formula	method	remark	hopping barrier on the upper terrace [eV]	hopping barrier along the step's foot [eV]	barrier for descending the step by a hop, from its upper edge [eV]	Ehrlich-Schwoebel barrier by a hop (descent saddle less terrace saddle) [eV]	barrier for descending the step by exchange, from its upper edge [eV]	Ehrlich-Schwoebel barrier by exchange (descent saddle less terrace saddle) [eV]
a single Pd adatom at an A step (with a square microfacet) of Hf(0001)	RPBE	the same calculation in r2SCAN+rVV10 missed its lab check on barriers; the slab's magnetism may be an artefact	0.290	0.460	1.034	0.825	1.122	0.914
single adatom of Nb at a step of type A (square microfacet) on Al(111)	RPBE	the same calculation in r2SCAN+rVV10 missed its lab check on barriers; the adatom is metastable, as it's lower once it enters or rearranges the surface; functionals disagree on its spin	0.123	0.392	1.274	0.901	0.047	-0.327
single adatom of Pd at a step of type A (square microfacet) on Cu(111)	PBEsol	the same calculation in r2SCAN+rVV10 missed its lab check on barriers	0.062	0.399	0.844	0.749	0.282	0.187
single Bi adatom at a triangular-microfacet step edge (B step) on the (111) face of Ag	r²SCAN+rVV10	this method missed its lab check on barriers	0.029	0.386	0.647	0.617	0.007	-0.023